r²SCAN gives the CsCl-type thallium iodide(321) surface a surface energy γ of 0.14 J m-2. r²SCAN predicts that the cubic Rb2InAlF6(111) surface (space group Fm-3m) (remark: may be polar) has a surface energy γ of 0.46 J m-2. r²SCAN gives the γ-copper(I) bromide(211) surface (space group F-43m) a surface energy γ of 0.12 J m-2. r²SCAN predicts that the orthorhombic La3Ir(031) surface (space group Pnma) has a surface energy γ of 0.77 J m-2. r²SCAN+rVV10 predicts that the (001) surface of CaZrSi2O7 (space group C2) has a surface energy γ of 2.03 J m-2. r²SCAN predicts that the tetragonal Zr4TiN5(001) surface (space group I4/m) has a surface energy γ of 1.52 J m-2. r²SCAN predicts that the orthorhombic La2CuInS5(001) surface (space group Pnma) has a surface energy γ of 0.68 J m-2. r²SCAN gives the monoclinic Ga3AlN4(10-1) surface (space group Cm) a surface energy γ of 2.00 J m-2. r²SCAN gives the orthorhombic ZrTi2O(021) surface (space group Cmmm) a surface energy γ of 1.99 J m-2. r²SCAN predicts that the (31-1) surface of Ho5S7 (space group C2/m) has a surface energy γ of 0.70 J m-2. r²SCAN gives the (102) surface of MgCdSe2 (space group I-42d) a surface energy γ of 0.46 J m-2. r²SCAN predicts that the orthorhombic TaNb12Al3(102) surface (space group Pmmm) has a surface energy γ of 2.47 J m-2. r²SCAN predicts that the hexagonal Gd3CdAlS7(10-10) surface (space group P6_3) has a surface energy γ of 0.63 J m-2. r²SCAN gives the (11-1) surface of Ca2Pd2In (space group C2/c) a surface energy γ of 0.92 J m-2. r²SCAN gives the orthorhombic KCuScTe3(011) surface (space group Cmcm) (remark: perhaps lowered by a distortion) a surface energy γ of 0.28 J m-2. r²SCAN+rVV10 predicts that the cubic Mg4Te3Se(211) surface (space group P-43m) has a surface energy γ of 0.67 J m-2.